Computed values

AsCaPd₂Si (I4mm, tetragonal)
functional: WC
density of states N(E) averaged over approximately EF ± 0.2 eV: 0.499 states/eV per atom

CaGaGeRh₂ (I4mm, tetragonal)
functional: optB86b-vdW
density of states N(E) averaged over approximately EF ± 0.2 eV: 0.419 states/eV per atom

Hf4CB3 (P4/mmm)
functional: HSE
density of states N(E) averaged over approximately EF ± 0.2 eV: 0.300 states/eV per atom

rock salt GaTe (Fm-3m, cubic), sheared by +2.25% between the [001] and [110] axes
functional: DFT-LDA
density of states N(E) averaged over approximately EF ± 0.2 eV: 0.414 states/eV per atom
Fermi velocity averaged over the Fermi surface: 11.09 10⁵ m/s